With rev-vdW-DF2, we obtain for Br-substituted hexagonal MoSi2(10-11) (one Mo site, 1.7 Å below the Si-terminated surface) (Br moves off-site on relaxation) (remark: a host atom moved far off its site; metastable, as a structure with a displaced host atom lies lower) a height of Br above the clean surface's top atoms of 0.34 Å, a displacement of Br from the lattice site of 2.36 Å, a distance from Br to the nearest Si of 2.61 Å, a distance from Br to the nearest Mo of 2.66 Å, a Bader charge of Br of -0.50 e and a largest displacement of a host atom of 1.46 Å.